Simulation summary

a free-standing (010) film of 2 cation layers cut from polar orthorhombic (Pmn21) HfO2 (indexed on a 3.4 × 5.1 × 3.8 Å cell, bare) was studied in r2SCAN+rVV10 (remark: not checked against measurements), where its projection of the mid-slab polar displacement onto its bulk direction, normalized by the bulk magnitude equals 92 %, its mid-film cation–anion polar displacement (in-plane magnitude) equals 0.290 Å and its magnitude of the relative cation–anion displacement along the surface normal in the middle of the slab equals 0.000 Å.
a vacuum-separated Hf0.5Zr0.5O2 (011) slab containing 4 cation planes and constructed from the non-centrosymmetric orthorhombic structure (space group Pca2_1) (polar axis c, Hf and Zr in alternate planes, with 3 H2O taken up on each face and 1 × (H⁺ taken off on the positive face and H⁺ added on the negative face) per 37 Å² cell) was studied in r2SCAN+rVV10 (remark: not checked against measurements), where its projection of the mid-slab polar displacement onto its bulk direction, normalized by the bulk magnitude equals 104 %, its mid-film cation–anion polar displacement (in-plane magnitude) equals 0.222 Å and its u_cation − u_anion at the slab center, projected on the normal pointing to the positive face equals 0.207 Å.